crystal; case; theory; remark; packing density with the lowest energy per molecule among 3.63, 4.15 and 4.84 [molecules/nm²]
clean Al(111) single-crystal surface; ordered monolayer of the sulfonic acid C12H26O3S (R-SO3H → RSO3* + ½ H2, R = dodecyl); BEEF-vdW on rev-vdW-DF2 geometries; this kind of calculation missed its lab check; 3.63